formula  symmetry  measured  theory  remark  magnetic moment [μB per atom]
C14 TaMn2  -  -  PBE+D3  in its own antiferromagnetic order  0.00
intermetallic YGa  Cmcm, orthorhombic  -  optB86b-vdW  -  0.00
B20 MnSi  P213  saturation moment per atom 0.2 μB (B20, spontaneous moment per Mn; helimagnetic in zero field)  revPBE+D3  -  0.47
NaCeP2Se6  P21/c  -  r2SCAN+D3  -  0.10
KEuGeS4  P2_1, monoclinic  -  rev-vdW-DF2  -  0.87
1T-VCl2  -  -  PBE+D3  in its own antiferromagnetic order  0.00
L10 TiRh  -  -  HSE  in its own antiferromagnetic order  0.00
Co3O4  Fd-3m  -  HSE  in its own antiferromagnetic order  0.00
MnI2 (manganese iodide)  P-3m1, trigonal  -  PBE0  in its own antiferromagnetic order  0.00
TlAgSe2 (thallium silver selenide)  P-31m, trigonal  -  r2SCAN+rVV10  -  0.00
Fe2Ge3  P-4c2  -  LAK  -  0.00
spinel LiTi2O4  Fd-3m  -  B3LYP  -  0.14
TaCl3 (tantalum chloride)  C2/m, monoclinic  -  r2SCAN+D4  -  0.00
layered LiVO2  R-3m  -  PBE0  in its own antiferromagnetic order  0.00
A15 Nb3Pb  -  -  HSE  -  0.25
chalcanthite (CuSO4·5H2O)  -  -  HSEsol  -  0.05